First-principles data

Crystal  Symmetry  Functional  Result
ScAl$_{2}$GaO$_{6}$  R3  SevenNet-0 (machine-learned potential)  stiffness matrix element C44 89.30 GPa; highest phonon frequency at q = 0 for the cell used in the calculation 670.6 1/cm; ΔE$_{mix}$ vs. R3 Al$_{3}$GaO$_{6}$ and R3 Sc$_{3}$GaO$_{6}$ 29.85 meV per atom; Poisson's ratio from the Hill-averaged bulk and shear moduli 0.300; speed of sound (longitudinal, polycrystalline) 8.611 km s⁻¹; transverse sound velocity v$_{t}$ of the polycrystalline aggregate 4.602 km s⁻¹
Hf$_{4}$ZrAl$_{3}$  P$\bar{6}$m2  SevenNet-0 (machine-learned potential)  stiffness matrix element C44 34.21 GPa; highest phonon frequency at q = 0 for the cell used in the calculation 248.1 1/cm; ΔE$_{mix}$ vs. P$\bar{6}$m2 HfZr and P$\bar{6}$m2 HfAl -47.99 meV per atom; Poisson's ratio from the Hill-averaged bulk and shear moduli 0.398; speed of sound (longitudinal, polycrystalline) 3.956 km s⁻¹; transverse sound velocity v$_{t}$ of the polycrystalline aggregate 1.627 km s⁻¹
CoNiCu  P3m1  PET-OMat-S (machine-learned potential)  stiffness matrix element C44 62.96 GPa
HfTiNbN$_{3}$  I4mm  PET-OMat-S (machine-learned potential)  stiffness matrix element C44 71.16 GPa; Poisson's ratio from the Hill-averaged bulk and shear moduli 0.301; speed of sound (longitudinal, polycrystalline) 6.759 km s⁻¹; transverse sound velocity v$_{t}$ of the polycrystalline aggregate 3.606 km s⁻¹; Debye temperature from elastic constants 540.6 K